| Formula | Symmetry | Theory | Result |
|---|---|---|---|
| LiScS2 | P-6m2 | PET-MAD-S 1.6 (machine-learned potential) | GH 20.17 GPa; Young's modulus (Voigt–Reuss–Hill average) 54.63 GPa |
| ordered Ga0.5Al0.5Ru | Fm-3m | PBEsol | mass density 9.354 g/cm^3; mean NN distance 2.583 angstrom; a 5.965 angstrom; mean distance between the ruthenium site and the 8 closest atoms 2.583 angstrom |